Calculated properties

We ran ωB97M-V/C-PCM//B3LYP-D4 on Si(OH)F2–OSiH3 + H3O⁺(aq) (Si–O acid hydrolysis, SiO2 cluster model) (3 further explicit waters, etchant at 1 mol/L, associative path) (remark: this method missed its lab check; in ωB97M-V/SMD it lies below a neighboring minimum, so is no barrier from that side; probably too high, as the hydronium must stay beside the bond) and found that its Gibbs energy ΔG of transition state 3 (hydrogen transfer step) with respect to infinitely separated reactants at 25 °C is 77.2 kJ mol⁻¹. We ran PBEsol ΔSCF on r2SCAN+rVV10 geometries on a C atom (in C12H11Mo; bonded to 2 C and Mo, and to 2 Mo of the surface) of reacted Mo(C6H6)2 (split into C12H11Mo (on Mo) and H (on Mo)) on pristine Mo(110) (coverage 0.89 per nm²) (remark: its lab check passed, but had no case like this; other products may be lower) and found that its Fermi-referenced C 1s XPS binding energy calibrated to a single measured peak is 284.37 eV. When the aqueous reaction H4O6Si4 (SMILES O1[SiH]2O[SiH]3O[SiH]1O[SiH](O2)O3) + H3PO4 → H7O10PSi4 (SMILES O=P(O)(O)O[SiH]1O[SiH]2O[SiH](O)O[SiH](O2)O1) (undissociated molecules at 1 mol/L in pure water, no explicit solvent) is calculated with ωB97M-V/SMD//B3LYP-D4 (remark: checked against only a few measurements), the reaction free energy at 25 °C is -50.8 kJ mol⁻¹ and the electronic energy change of the reaction is -100.1 kJ mol⁻¹. We ran PBEsol on rescaled r2SCAN geometries on B trapped at a vacancy of Ti in TiSi2 in Fddd (B next to 4 Si and 2 Ti, including the vacancy's formation, B taken from α-rhombohedral B, removed Ti referred to the pure element) (remark: not checked against measurements) and found that its solution energy E_sol excluding zero-point energy is 4.56 eV. When Cu on Si's site in 3C-SiC in F-43m (neutral, 3 unpaired electrons, 1e20 defects/cm³) is calculated with r2SCAN + T-matrix and Boltzmann transport (remark: this method missed its lab check; leaves out scattering by the defect's spin or reorientation; may not be converged in the phonon mesh), the relative lowering of the 300 K lattice thermal conductivity is 53 % and the excess thermal resistivity at 300 K is 2.2 m K/kW. We ran r2SCAN on polar orthorhombic ZrO2 (space group 29) with cation-site Gd at 6.25% and compensating O vacancies on 1.56% of the O sublattice ((001) film at -1% biaxial strain, one quasi-random Zr30Gd2O63 cell, uniform polarization reversal through the tetragonal structure) (remark: not checked against measurements) and found that its ΔEsw (switching barrier) is 29.2 meV per formula unit, its energy difference between the reversed and initial states at fixed dopant positions is 17.6 meV per formula unit and its spontaneous polarization Ps (half the switched charge along c) is 48.9 μC cm⁻². When Ruddlesden-Popper-type Sr3Ti2O7 ((001) film at -1% biaxial strain, space group I4/mmm) is calculated with HSE06 on r2SCAN+rVV10 geometries (remark: not checked against measurements), the calculated bandgap is 3.54 eV. When an O atom (bonded to 2 In and 1 Zn; 3.49 Å from the defect) at interstitial H (charge -1; as a hydroxyl; nearest metals In at 2.7 Å, In at 2.8 Å, Ga at 3.2 Å, In at 3.5 Å and Zn at 3.5 Å) in amorphous InGaZnO4 (cooled at 270 K/ps) is calculated with HSE06 on r2SCAN geometries (remark: such values missed their lab check; a learned potential made the glass; it may ionize in a larger cell; metals trap two of the electrons, and in HSE06 such forms are almost never as stable as charge +1), the oxygen-17 quadrupolar coupling C_Q is -5.46 MHz. We ran r2SCAN+rVV10//rev-vdW-DF2 on CH/Ir(111) (1.03 nm² cell) and found that its E_form per adsorbate (mean, 13.6 nm⁻², reference states CH4(g), H2(g)) is 1.06 eV and its E_form per adsorbate (mean, 15.5 nm⁻², reference states CH4(g), H2(g)) is 1.21 eV. We ran transition-state theory on optB88-vdW//r2SCAN+rVV10 on the reaction O-H* + HfCl4 → O-HfCl3* + HCl at a full inhibitor layer of bis(dimethylamino)dimethylsilane (bound by SiMe2(NMe2)2 + H* → SiC4H12N* + C2H7N; 1.7 per nm²) on amorphous HfO2 with 6.7 OH per 100 Å² of surface (1.19 nm² cell, gas at 10 Pa) (remark: not checked against measurements; one patch of a glass that a learned potential made; other bonds change too; with estimated vibrations) and found that its log10(r_net / s⁻¹) per site at 150 °C, competing reactions neglected is -4.9, its log10(r_net / s⁻¹) per site at 250 °C, competing reactions neglected is -1.4 and its log10(r_net / s⁻¹) per site at 350 °C, competing reactions neglected is 0.9. We ran r2SCAN on heavily boron-doped ZnO (P63mc, 2.78% of the zinc replaced, 1.2×10²¹ dopant atoms/cm³) (periodic array of neutral dopants, at the undoped r2SCAN lattice, site symmetry 3m) (remark: not checked against measurements) and found that its average distance from B to its nearest neighbors is 1.534 Å, its smallest interatomic separation between B and its nearest neighbors (NN) is 1.526 Å, its longest bond distance from B to its first coordination shell is 1.537 Å, its shift of B away from its nominal lattice site is 0.02 Å and its average first-shell distance around the replaced atom in the undoped lattice is 1.973 Å. When gas-phase fragmentation of the MgF2⁻ anion to MgF⁻ and atomic fluorine is calculated with ωB97M-V//ωB97X-D3(BJ) (remark: not checked against measurements), the 0 K dissociation energy is 5.19 eV. We ran r2SCAN-D4//ωB97X-D3(BJ) on the gas-phase dissociative ionization e⁻ + SnH2(vinyl) → SnH2⁺ (as loosely held pieces) + C2H3 + 2 e⁻ (remark: not checked against measurements) and found that its thermochemical threshold Eth(0 K) is 9.86 eV. We ran r2SCAN on an O atom (bonded to 4 In; 3.01 Å from the defect) at an O vacancy holding one H (charge +1; as H on metal; the missing O was bonded to 3 In and 1 Ga; nearest metals In at 2.1 Å, Ga at 2.2 Å, In at 2.3 Å, In at 2.7 Å and Zn at 3.0 Å) in amorphous multicomponent oxide with In, Ga and Zn cations in a mole ratio of 4:1:1 (remark: not checked against measurements; a learned potential made the glass; without the cell's charged background, about 0.2 eV higher per unit of positive charge; with the core hole its sign may differ) and found that its initial-state contribution to the O 1s binding energy shift from the average over O atoms in the defect-free film is 0.71 eV and its O 1s binding energy shift in the initial-state approximation, relative to the same atom without the defect is 0.09 eV. When the aqueous equilibrium [GaCl4]⁻ + Cl⁻ ⇌ [GaCl5]²⁻ is calculated with DLPNO-CCSD(T)/CBS//B3LYP-D4 plus ωB97M-V/SMD solvation with no outer waters (remark: the same calculation in ωB97M-V/SMD missed its lab check; the method's mean absolute error on like measurements is 9.5 log units), the log₁₀ K_bind (25 °C) is -9.0. When the reaction Si-H + H2O → Si-OH + H2 of one molecule with one Si-H bond in hydrogenated amorphous silicon carbide (a-SiC:H, 42 at.% H, Si40C44H60 cell) (at one 1.49 Å bond picked for a low transition state, with the attacked Si bonded to H at 1.49, C at 1.85, C at 1.93 and C at 1.97 Å, and the leaving H to 1 Si) is calculated with PBE0-D3(BJ) on r2SCAN+rVV10 geometries (remark: not checked against measurements; the glass is a bond-switching model), the insertion energy of the intact molecule from the gas phase to a site beside the bond in the empty glass is -0.21 eV.